DFT results

crystal; symmetry; method; remark; result
C4H2Cl2N2; No. 14; r2SCAN+rVV10 shifted to the HSE06 gap; -; "refractive index in the long-wavelength limit 1.78; high-frequency dielectric constant 3.18; real refractive index (589 nm) 1.82; optical birefringence (λ → ∞) 0.432; birefringence at 589 nm 0.474; Abbe's number 28"
Zn2PbRb3F9; No. 164; r2SCAN shifted to the HSE06 gap+SOC; -; "refractive index in the long-wavelength limit 1.59; high-frequency dielectric constant 2.53; real refractive index (589 nm) 1.61; optical birefringence (λ → ∞) 0.007; birefringence at 589 nm 0.006; Abbe's number 43"
Rh2InLi3O6; No. 12; r2SCAN shifted to the HSE06 gap; -; "refractive index in the long-wavelength limit 2.20; high-frequency dielectric constant 4.84; real refractive index (589 nm) 2.27; optical birefringence (λ → ∞) 0.202; birefringence at 589 nm 0.231; Abbe's number 21"
PdCd2Rb2Br8; No. 12; r2SCAN+rVV10 shifted to the HSE06 gap; -; "refractive index in the long-wavelength limit 1.97; high-frequency dielectric constant 3.88; real refractive index (589 nm) 2.05; optical birefringence (λ → ∞) 0.179; birefringence at 589 nm 0.231; Abbe's number 15"
MgBiIO6; No. 149; r2SCAN shifted to the HSE06 gap+SOC; -; "refractive index in the long-wavelength limit 2.14; high-frequency dielectric constant 4.60; real refractive index (589 nm) 2.26; optical birefringence (λ → ∞) 0.027; birefringence at 589 nm 0.032; direct optical absorption onset E_onset at 1 μm⁻¹ 2.66 eV"
WRh2Ba3O9; No. 194; r2SCAN shifted to the HSE06 gap; -; "refractive index in the long-wavelength limit 2.36; high-frequency dielectric constant 5.56; real refractive index (589 nm) 2.47; optical birefringence (λ → ∞) 0.065; birefringence at 589 nm 0.080; Abbe's number 15"
Ca2SO6H2; No. 15; r2SCAN shifted to the HSE06 gap; -; "refractive index in the long-wavelength limit 1.57; high-frequency dielectric constant 2.46; real refractive index (589 nm) 1.58; optical birefringence (λ → ∞) 0.016; birefringence at 589 nm 0.017; Abbe's number 73"
Pb2KRbSb2; No. 156; r2SCAN shifted to the HSE06 gap+SOC; -; "refractive index in the long-wavelength limit 3.79; high-frequency dielectric constant 14.4; real refractive index (589 nm) 3.68; optical birefringence (λ → ∞) 0.932; birefringence at 589 nm 1.145; direct optical absorption onset E_onset at 1 μm⁻¹ 0.36 eV"
Ca2GeAs2; No. 36; r2SCAN shifted to the HSE06 gap; -; "refractive index in the long-wavelength limit 3.53; high-frequency dielectric constant 12.5; real refractive index (589 nm) 3.81; optical birefringence (λ → ∞) 0.205; birefringence at 589 nm 0.387; direct optical absorption onset E_onset at 1 μm⁻¹ 0.91 eV"
TiAcRbO4; No. 11; r2SCAN shifted to the HSE06 gap; -; "refractive index in the long-wavelength limit 1.72; high-frequency dielectric constant 2.95; real refractive index (589 nm) 1.75; optical birefringence (λ → ∞) 0.082; birefringence at 589 nm 0.089; Abbe's number 37"
GdSeAt; No. 59; r2SCAN+rVV10 shifted to the HSE06 gap; -; "refractive index in the long-wavelength limit 2.35; high-frequency dielectric constant 5.51; real refractive index (589 nm) 2.52; optical birefringence (λ → ∞) 0.109; birefringence at 589 nm 0.150; Abbe's number 9.3"
CoFr2SiO4; No. 36; r2SCAN+U shifted to the HSE06 gap; -; "refractive index in the long-wavelength limit 1.76; high-frequency dielectric constant 3.10; real refractive index (589 nm) 1.79; optical birefringence (λ → ∞) 0.012; birefringence at 589 nm 0.015; Abbe's number 42"
FeF3·9H2O; No. 146; r2SCAN+U+rVV10 shifted to the HSE06 gap; -; "refractive index in the long-wavelength limit 1.44; high-frequency dielectric constant 2.07; real refractive index (589 nm) 1.45; optical birefringence (λ → ∞) 0.006; birefringence at 589 nm 0.006; Abbe's number 46"
MgAgAs-type PdErSb; -; r2SCAN shifted to the HSE06 gap; 4f levels left out; "refractive index in the long-wavelength limit 3.89; high-frequency dielectric constant 15.1; real refractive index (589 nm) 4.34; direct optical absorption onset E_onset at 1 μm⁻¹ 1.28 eV; computed absorption onset energy minus bandgap 0.86 eV; direct optical absorption onset E_onset at 10 μm⁻¹ 1.41 eV"
Bi2Ag3KRb2; No. 166; r2SCAN+rVV10 shifted to the HSE06 gap; -; "refractive index in the long-wavelength limit 2.99; high-frequency dielectric constant 8.96; real refractive index (589 nm) 4.28; optical birefringence (λ → ∞) 0.192; birefringence at 589 nm 0.604; direct optical absorption onset E_onset at 1 μm⁻¹ 1.80 eV"
PaK3Te4; No. 65; r2SCAN+rVV10 shifted to the HSE06 gap; -; "refractive index in the long-wavelength limit 2.40; high-frequency dielectric constant 5.74; real refractive index (589 nm) 2.95; optical birefringence (λ → ∞) 0.276; birefringence at 589 nm 0.720; direct optical absorption onset E_onset at 1 μm⁻¹ 1.95 eV"